Relaxed structures from a DFT study of C on Zn's site in MgZn7Se8 (F-43m)

They can include metastable forms and reference structures, such as a clean host or a free molecule. Learned potentials proposed many of the starting structures, and made any amorphous part.

A periodic cell (CMg4Se32Zn27, charge +2), relaxed in r2SCAN:
64
Lattice="0 11.4043 0 -11.4043 0 0 0 0 11.4043" pbc="T T T"
Zn -2.842 2.837 0.016
Zn -0.004 5.705 0
Zn -8.567 8.562 0.015
Zn -5.7 11.401 0
Se -7.158 4.247 1.42
Se -4.238 7.166 1.43
Se -1.452 9.953 1.448
Se -9.946 1.458 1.458
Se -4.293 1.467 1.46
Se -1.468 4.294 1.463
Se -9.938 7.112 1.459
Se -7.11 9.936 1.463
Zn -2.838 0.018 2.832
Zn -0.022 2.837 2.837
Zn -11.386 8.567 2.833
Zn -8.567 11.382 2.837
Zn -5.798 2.863 2.859
Zn -8.546 5.603 2.855
Zn -2.875 5.784 2.869
Zn -5.619 8.53 2.869
Se -7.164 1.433 4.241
Se -9.972 4.24 4.242
Se -1.435 7.165 4.233
Se -4.239 9.97 4.234
Se -1.466 1.467 4.288
Se -9.936 9.938 4.289
Se -4.505 4.506 4.5
Se -6.898 6.896 4.5
Zn -8.54 2.863 5.615
Zn -2.873 8.531 5.612
Mg -5.695 0.001 5.691
C -5.693 5.71 5.696
Mg 0.001 5.71 5.691
Zn -0.005 11.398 5.693
Zn -2.864 2.863 5.794
Zn -8.538 8.537 5.793
Se -6.896 4.508 6.887
Se -4.501 6.903 6.896
Se -9.942 1.462 7.106
Se -1.468 9.935 7.105
Se -4.246 1.433 7.16
Se -1.425 4.247 7.152
Se -9.969 7.158 7.159
Se -7.157 9.978 7.152
Zn -5.621 2.865 8.534
Zn -2.862 5.604 8.538
Zn -8.537 5.781 8.532
Zn -5.799 8.542 8.538
Zn -8.568 0.015 8.562
Zn -11.387 2.836 8.563
Zn -0.021 8.561 8.562
Zn -2.842 11.382 8.562
Se -7.112 1.463 9.935
Se -1.462 1.458 9.94
Se -9.94 4.292 9.936
Se -1.465 7.111 9.932
Se -9.946 9.942 9.94
Se -4.293 9.939 9.933
Se -4.247 4.24 9.967
Se -7.165 7.157 9.965
Mg -11.4 0.004 11.395
Zn -8.568 2.835 11.383
Mg -5.695 5.71 11.399
Zn -2.836 8.568 11.382

A periodic cell (CMg4Se32Zn27), relaxed in r2SCAN with forces of up to 0.29 eV/Å left:
64
Lattice="0 11.4043 0 -11.4043 0 0 0 0 11.4043" pbc="T T T"
Zn -8.536 2.83 0.026
Zn -11.396 5.667 0.027
Zn -2.852 8.523 0.036
Mg -11.401 11.389 0.009
Zn -5.686 11.375 0.03
Se -4.251 1.39 1.423
Se -7.097 4.203 1.442
Se -1.411 4.243 1.425
Se -9.944 7.113 1.425
Se -7.137 9.93 1.437
Se -9.917 1.424 1.47
Se -4.228 7.089 1.467
Se -1.432 9.904 1.475
Zn -11.371 2.842 2.85
Zn -8.381 5.768 2.796
Zn -5.809 8.36 2.832
Zn -5.593 2.864 2.892
Zn -2.888 5.573 2.902
Zn -0.013 8.468 2.867
Zn -2.876 11.33 2.859
Zn -8.513 11.394 2.875
C -7.064 6.976 3.827
Se -1.416 1.393 4.246
Se -7.141 1.466 4.23
Se -9.87 4.297 4.176
Se -1.484 7.124 4.239
Se -4.31 9.843 4.206
Se -4.318 4.293 4.337
Se -9.972 9.947 4.274
Se -6.707 6.702 5.486
Zn -2.878 2.859 5.61
Zn -0.018 0.004 5.695
Zn -8.554 2.871 5.672
Mg -11.396 5.672 5.656
Zn -2.873 8.529 5.704
Mg -5.68 11.395 5.657
Zn -8.814 8.804 6.031
Se -9.964 1.419 7.102
Se -4.217 1.431 7.131
Se -1.436 4.204 7.12
Se -7.146 4.28 7.107
Se -4.248 7.14 7.147
Se -1.421 9.965 7.111
Se -9.987 7.108 7.224
Se -7.116 9.98 7.218
Zn -5.66 2.835 8.513
Zn -0.001 2.825 8.533
Zn -2.822 5.664 8.51
Zn -2.849 11.379 8.54
Zn -8.554 0.043 8.585
Zn -8.537 5.623 8.598
Zn -5.627 8.522 8.593
Zn -0.06 8.544 8.592
Se -1.446 1.429 9.929
Se -4.204 4.208 9.913
Se -7.155 7.149 9.937
Se -9.949 9.943 9.922
Se -7.099 1.431 9.984
Se -9.983 4.236 10
Se -1.432 7.093 10.003
Se -4.251 9.973 10.009
Zn -2.83 2.815 11.401
Mg -5.671 5.666 11.362
Zn -8.57 8.544 11.378

A periodic cell (CMg4Se32Zn27, charge -2, atomic moments summing to 1.2 μB), relaxed in r2SCAN:
64
Lattice="0 11.4043 0 -11.4043 0 0 0 0 11.4043" pbc="T T T"
Zn -8.547 2.807 0.027
Zn -2.841 2.814 0.021
Zn -0.014 5.662 0.012
Zn -2.818 8.532 0.032
Zn -5.676 11.397 0.014
Mg -0.001 11.391 0.036
Se -4.244 1.381 1.448
Se -7.105 4.159 1.408
Se -1.41 4.234 1.444
Se -10.009 7.115 1.37
Se -4.175 7.099 1.422
Se -7.141 9.993 1.368
Se -9.931 1.416 1.506
Se -1.427 9.916 1.507
Zn -8.398 5.788 2.716
Zn -5.826 8.379 2.724
Zn -11.367 2.853 2.896
Zn -5.613 2.864 2.901
Zn -2.891 5.593 2.914
Zn -11.378 8.483 2.888
Zn -2.879 11.325 2.905
Zn -8.513 11.359 2.892
C -7.159 7.114 3.458
Se -9.847 4.287 4.191
Se -4.309 9.826 4.205
Se -7.136 1.438 4.253
Se -1.408 1.386 4.284
Se -4.333 4.305 4.335
Se -1.459 7.123 4.256
Se -9.92 9.901 4.327
Se -6.905 6.995 5.258
Zn -2.892 2.88 5.634
Zn -8.497 2.89 5.745
Mg -11.361 5.673 5.686
Mg -5.687 11.349 5.695
Zn -11.377 11.368 5.706
Zn -2.911 8.476 5.75
Zn -8.584 8.588 5.946
Se -9.973 1.42 7.116
Se -4.223 1.43 7.144
Se -1.442 4.218 7.141
Se -1.424 9.962 7.111
Se -7.095 4.243 7.158
Se -4.243 7.091 7.193
Se -10.014 7.117 7.277
Se -7.128 10.012 7.299
Zn -5.73 2.831 8.528
Zn -0.007 2.828 8.535
Zn -2.835 5.719 8.538
Zn -2.848 11.379 8.536
Zn -8.563 0.046 8.601
Zn -8.519 5.59 8.56
Zn -5.607 8.506 8.581
Zn -0.059 8.54 8.592
Se -1.446 1.425 9.947
Se -4.195 4.185 9.926
Se -9.972 9.953 9.943
Se -7.113 1.414 10.013
Se -9.993 4.222 10.008
Se -7.157 7.139 9.95
Se -1.42 7.1 10.017
Se -4.231 9.979 10.021
Mg -5.664 5.657 11.374
Zn -8.571 8.538 11.378

A periodic cell (CMg4Se32Zn27, charge -1, atomic moments summing to 0.7 μB), relaxed in r2SCAN with forces of up to 0.16 eV/Å left:
64
Lattice="0 11.4043 0 -11.4043 0 0 0 0 11.4043" pbc="T T T"
Zn -8.539 2.823 0.026
Zn -2.826 2.812 0.011
Zn -11.396 5.668 0.025
Zn -2.841 8.519 0.03
Mg -11.398 11.386 0.02
Zn -5.676 11.377 0.016
Se -4.25 1.385 1.429
Se -7.102 4.191 1.433
Se -1.401 4.24 1.434
Se -9.975 7.125 1.41
Se -4.206 7.089 1.442
Se -7.14 9.96 1.4
Se -9.928 1.428 1.485
Se -1.439 9.912 1.481
Zn -8.392 5.794 2.768
Zn -5.809 8.382 2.776
Zn -11.365 2.854 2.884
Zn -5.598 2.866 2.895
Zn -2.888 5.579 2.905
Zn -0.02 8.477 2.874
Zn -2.877 11.335 2.88
Zn -8.514 11.386 2.874
C -7.113 7.095 3.636
Se -7.139 1.453 4.235
Se -9.845 4.286 4.194
Se -1.475 7.119 4.249
Se -4.296 9.831 4.207
Se -1.418 1.397 4.271
Se -4.33 4.307 4.336
Se -9.968 9.941 4.287
Se -6.903 6.927 5.372
Zn -2.89 2.88 5.631
Zn -8.504 2.883 5.733
Mg -11.382 5.662 5.663
Zn -2.894 8.488 5.743
Mg -5.677 11.374 5.664
Zn -0.017 11.392 5.713
Zn -8.76 8.736 5.996
Se -9.967 1.412 7.107
Se -4.213 1.42 7.135
Se -7.085 4.244 7.141
Se -1.43 4.207 7.136
Se -1.423 9.953 7.118
Se -10.001 7.104 7.247
Se -4.244 7.085 7.161
Se -7.12 9.985 7.243
Zn -11.397 2.824 8.536
Zn -5.697 2.816 8.522
Zn -2.828 5.686 8.526
Zn -2.841 11.378 8.542
Zn -8.555 0.041 8.591
Zn -8.504 5.584 8.571
Zn -5.597 8.491 8.577
Zn -0.059 8.536 8.598
Se -1.437 1.426 9.939
Se -4.195 4.184 9.922
Se -7.152 7.14 9.936
Se -9.954 9.941 9.932
Se -7.104 1.41 10.007
Se -9.983 4.234 10.004
Se -1.422 7.088 10.014
Se -4.239 9.969 10.006
Mg -5.664 5.654 11.358
Zn -8.563 8.533 11.374

A periodic cell (CMg4Se32Zn27, charge +1, atomic moments summing to 0.6 μB), relaxed in r2SCAN with forces of up to 0.12 eV/Å left:
64
Lattice="0 11.4043 0 -11.4043 0 0 0 0 11.4043" pbc="T T T"
Zn -2.847 2.834 0.012
Mg -5.703 5.701 0.002
Zn -8.569 8.557 0.012
Zn -2.853 8.551 0.002
Se -9.947 1.457 1.449
Se -7.16 4.245 1.444
Se -1.458 4.286 1.448
Se -7.118 9.948 1.448
Se -4.288 1.448 1.454
Se -9.956 7.116 1.453
Se -4.253 7.151 1.458
Se -1.456 9.948 1.452
Zn -0.021 2.835 2.838
Zn -0.007 8.548 2.849
Zn -8.57 11.383 2.838
Zn -2.856 11.397 2.849
Zn -5.746 2.871 2.876
Zn -8.533 5.658 2.876
Zn -2.9 5.722 2.892
Zn -5.683 8.505 2.891
Se -7.162 1.435 4.237
Se -9.968 4.242 4.237
Se -1.466 7.15 4.247
Se -4.254 9.938 4.247
Se -1.46 1.447 4.281
Se -9.958 9.945 4.281
Se -4.445 4.403 4.439
Se -7.001 6.96 4.437
Zn -8.528 2.875 5.63
Zn -2.882 2.869 5.74
C -5.712 5.69 5.704
Mg -0.008 5.7 5.695
Zn -8.535 8.521 5.738
Zn -2.9 8.504 5.675
Mg -5.704 11.396 5.695
Zn -0.004 11.401 5.693
Se -6.929 4.473 6.923
Se -4.447 6.956 6.992
Se -9.944 1.46 7.106
Se -1.458 9.946 7.111
Se -4.245 1.436 7.154
Se -1.454 4.247 7.151
Se -9.969 7.159 7.154
Se -7.157 9.949 7.15
Zn -8.553 0.007 8.549
Zn -11.396 2.85 8.549
Zn -5.637 2.877 8.521
Zn -2.883 5.66 8.528
Zn -8.527 5.768 8.52
Zn -5.744 8.521 8.527
Zn -0.021 8.557 8.562
Zn -2.847 11.384 8.562
Se -7.112 1.461 9.936
Se -1.457 1.459 9.937
Se -9.943 4.293 9.936
Se -9.946 9.947 9.937
Se -4.245 4.244 9.961
Se -1.46 7.116 9.951
Se -7.16 7.159 9.961
Se -4.289 9.945 9.951
Zn -5.698 0 11.401
Mg 0 0 11.395
Zn -8.559 2.846 11.387
Zn -0.002 5.706 11.401

A periodic cell (CMg4Se32Zn27, charge +2), relaxed in r2SCAN:
64
Lattice="0 11.4043 0 -11.4043 0 0 0 0 11.4043" pbc="T T T"
Mg -0.04 0.036 0.024
Zn -2.835 2.746 0.003
Zn -8.58 2.936 0.01
Zn -11.32 5.687 0.015
Se -4.297 1.425 1.425
Se -9.977 7.157 1.419
Se -1.445 9.93 1.435
Se -7.17 10.02 1.44
Se -7.147 4.246 1.455
Se -4.202 7.117 1.482
Se -10.181 1.682 1.679
Se -1.192 4.049 1.652
Zn -2.831 0.005 2.749
C -11.394 2.856 2.843
Zn -5.701 2.854 2.848
Zn -8.581 5.689 2.766
Zn -5.7 8.55 2.847
Zn -0.013 8.552 2.846
Zn -8.575 0.005 2.942
Zn -2.829 5.694 2.956
Se -1.191 1.666 4.037
Se -10.181 4.022 4.02
Se -7.15 1.466 4.236
Se -4.206 9.988 4.219
Se -4.297 4.277 4.276
Se -7.174 7.091 4.257
Se -1.448 7.186 4.259
Se -9.985 9.954 4.277
Zn -11.321 0.012 5.69
Mg -5.686 -0.001 5.703
Zn -8.574 2.76 5.698
Zn -2.832 2.953 5.699
Zn -5.725 5.715 5.714
Mg -0.037 5.676 5.665
Zn -8.545 8.536 5.723
Zn -2.868 8.573 5.71
Se -4.207 1.483 7.118
Se -7.17 4.263 7.086
Se -9.966 7.132 7.129
Se -4.279 7.13 7.127
Se -1.414 10.017 7.088
Se -9.986 1.426 7.152
Se -1.445 4.268 7.176
Se -7.157 9.954 7.153
Zn -8.542 5.724 8.534
Zn -2.869 11.395 8.532
Zn -5.701 2.855 8.555
Zn -0.014 2.857 8.554
Zn -2.865 5.709 8.573
Zn -5.708 8.555 8.551
Zn 0 8.551 8.555
Zn -8.545 11.385 8.57
Se -1.45 1.444 9.919
Se -9.978 4.283 9.949
Se -7.158 7.162 9.945
Se -7.173 1.444 10.014
Se -4.204 4.223 9.987
Se -1.412 7.089 10.017
Se -9.966 9.978 9.974
Se -4.279 9.979 9.977
Mg -5.684 5.713 11.394
Zn -2.866 8.532 11.398
Zn -8.543 8.573 11.383
Zn -5.726 11.392 11.391

A periodic cell (CMg4Se32Zn27), relaxed in r2SCAN:
64
Lattice="0 11.4043 0 -11.4043 0 0 0 0 11.4043" pbc="T T T"
Mg -11.399 0.06 0.046
Zn -8.587 2.86 0.047
Zn -0.06 5.681 0.021
Zn -8.581 8.541 0.007
Se -4.274 1.431 1.413
Se -1.466 4.271 1.431
Se -9.997 7.11 1.427
Se -4.266 7.201 1.445
Se -1.446 9.941 1.441
Se -7.161 10.002 1.416
Se -7.147 4.236 1.465
Se -10.018 1.543 1.624
Zn -2.791 0.047 2.811
Zn -8.588 5.654 2.841
Zn -2.871 5.713 2.808
Zn -5.726 8.585 2.841
Zn -8.565 0.002 2.886
C -11.345 2.842 2.86
Zn -5.688 2.841 2.861
Zn -0.015 8.536 2.851
Se -7.144 1.452 4.25
Se -1.255 1.548 4.155
Se -10.017 4.078 4.159
Se -1.472 7.149 4.233
Se -4.21 9.986 4.206
Se -4.274 4.289 4.269
Se -7.154 7.121 4.258
Se -9.977 9.956 4.279
Mg -11.399 5.656 5.643
Zn -11.37 0.03 5.673
Mg -5.672 0.001 5.702
Zn -8.566 2.817 5.701
Zn -2.791 2.892 5.656
Zn -5.723 5.707 5.686
Zn -8.556 8.53 5.719
Zn -2.851 8.573 5.677
Se -4.21 1.496 7.12
Se -7.16 4.285 7.104
Se -9.971 7.137 7.142
Se -4.291 7.152 7.098
Se -7.165 9.958 7.148
Se -1.424 10.019 7.087
Se -9.978 1.424 7.15
Se -1.447 4.262 7.165
Zn -2.851 0.025 8.533
Zn -5.725 2.861 8.523
Zn -2.869 5.73 8.533
Zn -5.72 8.56 8.544
Zn -0.011 8.578 8.529
Zn -0.017 2.852 8.572
Zn -8.582 5.694 8.563
Zn -8.558 11.386 8.575
Se -4.266 4.258 9.906
Se -7.184 7.169 9.935
Se -7.155 1.443 9.984
Se -1.472 1.47 9.957
Se -9.997 4.275 9.996
Se -1.433 7.148 9.958
Se -9.971 9.964 9.97
Se -4.291 10.006 9.953
Zn -5.723 0.014 11.398
Zn -2.871 2.893 11.395
Mg -5.709 5.714 11.393
Zn -2.868 8.573 11.377

A periodic cell (CMg4Se32Zn27, charge -2), relaxed in r2SCAN:
64
Lattice="0 11.4043 0 -11.4043 0 0 0 0 11.4043" pbc="T T T"
Zn -8.653 8.515 0.007
Zn -5.724 11.377 0.006
Mg -11.373 0.15 0.155
Zn -10.913 4.698 1.004
Se -1.918 4.734 0.968
Se -4.295 1.384 1.426
Se -7.064 4.279 1.423
Se -7.24 10.025 1.407
Se -9.966 7.058 1.479
Se -4.326 7.306 1.468
Se -1.443 9.966 1.474
Se -9.817 1.693 1.574
C -10.791 3.289 2.413
Zn -5.673 2.862 2.841
Zn -2.953 5.726 2.845
Zn -11.399 8.519 2.839
Zn -5.768 8.665 2.825
Zn -8.598 0.037 2.915
Zn -2.797 0.037 2.94
Zn -8.404 5.773 2.882
Se -9.818 4.127 4.009
Se -1.38 1.485 4.218
Se -1.471 7.129 4.242
Se -4.25 9.95 4.248
Se -7.114 1.438 4.263
Se -4.295 4.277 4.319
Se -7.077 7.212 4.328
Se -10.018 9.982 4.302
Mg -11.373 5.546 5.551
Zn -0.136 0.041 5.662
Zn -8.597 2.788 5.665
Zn -2.798 2.763 5.665
Zn -5.725 5.697 5.729
Zn -8.616 8.533 5.729
Zn -2.874 8.526 5.702
Mg -5.695 11.368 5.739
Se -10.017 1.402 7.123
Se -1.442 4.227 7.141
Se -7.241 4.295 7.081
Se -10.024 7.108 7.117
Se -4.292 7.122 7.136
Se -1.476 9.993 7.113
Se -4.25 1.454 7.156
Se -7.207 9.927 7.179
Zn -5.769 2.878 8.441
Zn -2.875 0 8.581
Zn -11.399 2.862 8.588
Zn -8.652 5.695 8.592
Zn -2.791 5.751 8.586
Zn -5.727 8.54 8.566
Zn -0.102 8.55 8.553
Zn -8.616 11.378 8.573
Se -4.326 4.234 9.801
Se -7.077 1.374 9.894
Se -7.212 7.162 9.945
Se -1.471 1.459 9.977
Se -9.965 4.223 10.047
Se -1.389 7.143 9.962
Se -10.025 9.988 9.997
Se -4.293 9.97 9.984
Zn -8.403 2.821 11.333
Zn -2.953 2.856 11.38
Mg -5.615 5.744 11.362
Zn -2.791 8.52 11.354

A periodic cell (CMg4Se32Zn27, charge -1, atomic moments summing to 0.5 μB), relaxed in r2SCAN with forces of up to 0.10 eV/Å left:
64
Lattice="0 11.4043 0 -11.4043 0 0 0 0 11.4043" pbc="T T T"
Zn -5.725 11.376 0.011
Mg -0.02 0.138 0.131
Zn -10.952 4.804 0.898
Se -1.89 4.607 1.094
Se -4.304 1.379 1.429
Se -7.045 4.281 1.421
Se -7.25 10.021 1.41
Se -9.98 7.058 1.487
Se -4.326 7.301 1.469
Se -1.454 9.962 1.474
Se -9.804 1.683 1.612
C -10.357 3.441 2.261
Zn -5.66 2.858 2.844
Zn -8.377 5.797 2.838
Zn -0.029 8.521 2.848
Zn -5.766 8.662 2.832
Zn -2.8 0.044 2.929
Zn -2.981 5.738 2.862
Zn -8.56 11.39 2.982
Se -9.804 4.09 4.02
Se -1.364 1.542 4.16
Se -1.493 7.13 4.237
Se -4.242 9.953 4.246
Se -7.094 1.43 4.272
Se -4.304 4.273 4.322
Se -7.09 7.199 4.325
Se -10.044 9.975 4.31
Zn -0.163 0.07 5.632
Mg -0.02 5.572 5.564
Zn -8.56 2.72 5.717
Zn -2.801 2.773 5.658
Zn -5.725 5.691 5.731
Zn -8.628 8.528 5.733
Zn -2.881 8.53 5.711
Mg -5.682 11.347 5.759
Se -10.044 1.392 7.131
Se -1.454 4.229 7.144
Se -7.251 4.292 7.086
Se -10.042 7.104 7.12
Se -4.303 7.12 7.136
Se -1.478 10.005 7.101
Se -4.242 1.456 7.154
Se -7.219 9.92 7.186
Zn -5.765 2.87 8.444
Zn -0.029 2.854 8.585
Zn -8.658 5.706 8.592
Zn -2.804 5.759 8.588
Zn -5.732 8.537 8.568
Zn -0.145 8.54 8.566
Zn -8.628 11.373 8.579
Zn -2.881 11.395 8.576
Se -4.326 4.233 9.806
Se -7.09 1.377 9.907
Se -7.22 7.158 9.949
Se -1.493 1.464 9.975
Se -9.98 4.215 10.049
Se -1.395 7.113 9.994
Se -10.042 9.986 10.003
Se -4.304 9.969 9.984
Zn -8.377 2.864 11.309
Zn -2.805 8.518 11.346
Zn -2.981 2.839 11.368
Mg -5.611 5.754 11.352
Zn -8.658 8.515 11.401

A periodic cell (CMg4Se32Zn27, charge +1, atomic moments summing to 0.6 μB), relaxed in r2SCAN with forces of up to 0.28 eV/Å left:
64
Lattice="0 11.4043 0 -11.4043 0 0 0 0 11.4043" pbc="T T T"
Mg -0.027 0.056 0.035
Zn -8.593 2.905 0.039
Zn -2.832 2.874 0.014
Zn -0.022 5.683 0.019
Se -4.273 1.439 1.407
Se -9.991 7.123 1.421
Se -1.448 9.934 1.435
Se -7.174 10.018 1.42
Se -7.147 4.237 1.465
Se -1.344 4.193 1.508
Se -4.242 7.167 1.455
Se -10.107 1.613 1.686
Zn -2.811 0.028 2.765
Zn -8.593 5.663 2.797
Zn -2.832 5.687 2.828
Zn -0.019 8.536 2.846
Zn -5.719 8.575 2.834
Zn -8.573 0.002 2.914
C -11.33 2.793 2.909
Zn -5.678 2.846 2.855
Se -1.198 1.602 4.1
Se -10.107 4.015 4.089
Se -7.149 1.463 4.239
Se -7.171 7.104 4.248
Se -1.473 7.161 4.23
Se -4.204 9.994 4.204
Se -4.273 4.294 4.263
Se -9.982 9.954 4.275
Mg -0.028 5.667 5.646
Zn -11.337 0.019 5.682
Mg -5.677 0.002 5.7
Zn -8.573 2.788 5.7
Zn -2.812 2.937 5.674
Zn -5.725 5.712 5.689
Zn -8.551 8.529 5.72
Zn -2.86 8.573 5.683
Se -4.204 1.498 7.112
Se -7.173 4.281 7.088
Se -9.978 7.138 7.13
Se -4.291 7.146 7.105
Se -7.168 9.96 7.146
Se -1.426 10.03 7.077
Se -9.982 1.426 7.152
Se -1.449 4.266 7.173
Zn -2.861 0.019 8.534
Zn -5.719 2.868 8.532
Zn -8.579 5.711 8.546
Zn -2.876 5.73 8.548
Zn -5.721 8.564 8.542
Zn -0.018 8.575 8.531
Zn -0.019 2.856 8.57
Zn -8.551 11.386 8.578
Se -1.473 1.471 9.945
Se -4.243 4.248 9.939
Se -7.185 7.175 9.931
Se -7.171 1.454 10.003
Se -9.991 4.281 9.983
Se -1.428 7.131 9.975
Se -9.978 9.976 9.968
Se -4.291 10.001 9.961
Zn -5.725 0.012 11.394
Mg -5.707 5.721 11.386
Zn -8.579 8.56 11.395
Zn -2.876 8.558 11.377

A periodic cell (CMg4Se32Zn27, charge +1, atomic moments summing to 0.6 μB), relaxed in r2SCAN with forces of up to 0.21 eV/Å left:
64
Lattice="0 11.4043 0 -11.4043 0 0 0 0 11.4043" pbc="T T T"
Mg -0.041 0.11 0.032
Zn -8.579 2.986 0.001
Se -4.251 1.503 1.369
Se -7.13 4.27 1.439
Se -1.416 4.298 1.405
Se -10 7.138 1.377
Se -4.276 7.235 1.413
Se -1.429 9.951 1.414
Se -7.16 10.055 1.386
Se -10.057 1.621 1.747
Zn -2.816 0.044 2.695
Zn -8.576 5.708 2.735
Zn -2.832 5.74 2.713
Zn -5.663 2.877 2.842
Zn -11.385 8.562 2.827
Zn -5.724 8.618 2.814
Zn -8.514 11.397 2.924
C -11.098 2.608 3.103
Se -1.102 1.616 4.1
Se -10.057 3.953 4.097
Se -7.11 1.481 4.232
Se -4.249 4.343 4.215
Se -7.165 7.119 4.221
Se -1.464 7.184 4.179
Se -4.179 10.026 4.179
Se -9.956 9.967 4.27
Mg -0.042 5.678 5.601
Zn -11.304 0.022 5.693
Mg -5.65 0.015 5.692
Zn -8.512 2.774 5.73
Zn -2.816 3.016 5.67
Zn -5.695 5.736 5.658
Zn -8.531 8.539 5.707
Zn -2.831 8.588 5.651
Se -4.182 1.53 7.086
Se -7.154 4.316 7.06
Se -9.975 7.147 7.097
Se -4.283 7.186 7.066
Se -7.158 9.983 7.133
Se -1.412 10.053 7.057
Se -9.959 1.442 7.157
Se -1.429 4.299 7.168
Zn -2.83 0.056 8.519
Zn -5.721 2.889 8.501
Zn -8.572 5.73 8.523
Zn -2.881 5.77 8.517
Zn -5.704 8.59 8.521
Zn -0.002 8.606 8.51
Zn -8.529 0.008 8.578
Zn -11.392 2.883 8.561
Se -1.468 1.524 9.93
Se -4.276 4.295 9.875
Se -7.194 7.215 9.894
Se -1.447 7.202 9.914
Se -4.281 10.046 9.925
Se -7.165 1.491 10.003
Se -10.005 4.339 9.974
Se -9.974 10.021 9.966
Mg -5.712 5.767 11.344
Zn -2.88 8.598 11.346
Zn -5.689 0.052 11.376
Zn -2.834 2.993 11.368
Zn -0.11 5.734 11.385
Zn -8.575 8.585 11.379

A periodic cell (CMg4Se32Zn27, charge +1, atomic moments summing to 0.6 μB), relaxed in r2SCAN with forces of up to 0.21 eV/Å left:
64
Lattice="0 11.4043 0 -11.4043 0 0 0 0 11.4043" pbc="T T T"
Mg -0.012 0.04 0.033
Zn -2.823 2.813 0.021
Zn -8.589 2.889 0.035
Zn -11.388 5.673 0.029
Se -4.287 1.428 1.414
Se -9.986 7.129 1.428
Se -1.452 9.934 1.438
Se -7.162 10.002 1.431
Se -7.153 4.238 1.464
Se -4.213 7.137 1.472
Se -10.105 1.613 1.645
Se -1.298 4.134 1.568
Zn -2.815 0.029 2.776
Zn -8.589 5.667 2.813
Zn -0.02 8.544 2.848
Zn -5.698 8.556 2.841
Zn -8.578 0.012 2.899
C -11.392 2.841 2.861
Zn -5.695 2.848 2.854
Zn -2.824 5.679 2.889
Se -1.233 1.602 4.1
Se -10.105 4.057 4.089
Se -7.155 1.463 4.239
Se -4.202 9.988 4.211
Se -4.288 4.286 4.275
Se -7.158 7.104 4.258
Se -1.458 7.168 4.251
Se -9.977 9.957 4.274
Zn -11.338 0.022 5.68
Mg -5.679 0.004 5.698
Zn -8.578 2.803 5.691
Zn -2.815 2.925 5.674
Zn -5.725 5.714 5.714
Mg -0.011 5.669 5.662
Zn -8.543 8.534 5.723
Zn -2.859 8.577 5.699
Se -9.977 1.428 7.149
Se -4.203 1.491 7.12
Se -7.161 4.271 7.104
Se -9.962 7.136 7.139
Se -4.277 7.139 7.119
Se -1.411 10.015 7.091
Se -1.453 4.265 7.172
Se -7.152 9.953 7.152
Zn -2.86 0.001 8.529
Zn -0.001 8.557 8.55
Zn -5.699 2.862 8.55
Zn -0.02 2.854 8.562
Zn -8.558 5.709 8.554
Zn -2.869 5.718 8.567
Zn -5.711 8.553 8.552
Zn -8.543 11.383 8.572
Se -1.459 1.45 9.937
Se -7.161 7.16 9.946
Se -7.158 1.443 10.002
Se -4.214 4.231 9.969
Se -9.986 4.274 9.977
Se -1.417 7.111 9.995
Se -9.962 9.968 9.97
Se -4.278 9.985 9.967
Mg -5.691 5.705 11.402
Zn -2.868 8.539 11.389
Zn -8.558 8.553 11.397
Zn -5.725 11.392 11.392

A periodic cell (CMg4Se32Zn27), relaxed in r2SCAN:
64
Lattice="0 11.4043 0 -11.4043 0 0 0 0 11.4043" pbc="T T T"
Zn -8.578 2.938 0.01
Zn -11.354 5.607 0.041
Mg -5.703 5.722 0.007
Zn -8.641 8.595 0.019
Mg -0.166 0.263 0.254
Se -4.294 1.399 1.4
Se -9.975 7.081 1.442
Se -7.164 9.999 1.448
Se -1.296 3.961 1.506
Se -7.157 4.271 1.472
Se -4.175 7.103 1.481
Se -1.481 9.887 1.462
Se -10.037 1.702 1.704
C -0.678 1.98 1.969
Zn -5.727 2.812 2.811
Zn -5.675 8.54 2.843
Zn -0.023 8.496 2.822
Zn -2.857 11.371 2.824
Zn -2.791 5.609 2.909
Zn -8.58 5.658 2.961
Zn -8.562 11.401 2.957
Se -1.277 1.528 3.952
Se -9.996 4.212 4.215
Se -7.157 1.48 4.273
Se -4.311 4.264 4.254
Se -7.102 7.144 4.287
Se -1.435 7.12 4.258
Se -9.978 9.919 4.263
Se -4.238 9.945 4.254
Zn -11.334 0.034 5.612
Zn -2.8 2.92 5.61
Mg -5.7 0.006 5.718
Zn -8.586 2.961 5.671
Mg -11.285 5.71 5.707
Zn -5.691 5.726 5.728
Zn -2.829 8.539 5.689
Zn -8.517 8.553 5.738
Se -9.969 1.441 7.089
Se -4.173 1.482 7.098
Se -7.106 4.293 7.145
Se -1.433 4.262 7.119
Se -4.26 7.148 7.145
Se -1.39 10.012 7.063
Se -9.93 7.227 7.228
Se -7.178 9.985 7.204
Zn -5.684 2.835 8.541
Zn -0.022 2.825 8.501
Zn -2.83 5.686 8.539
Zn -2.849 11.375 8.514
Zn -8.523 5.734 8.566
Zn -11.39 8.628 8.638
Zn -5.726 8.558 8.569
Zn -8.638 11.399 8.6
Se -1.492 1.471 9.883
Se -9.982 4.265 9.927
Se -4.248 4.257 9.938
Se -7.168 1.44 9.998
Se -1.397 7.068 10.008
Se -7.185 7.207 9.991
Se -4.274 9.976 9.972
Se -10.058 10.085 10.092
Zn -2.881 2.822 11.367
Zn -2.85 8.516 11.378
Zn -5.736 11.389 11.397
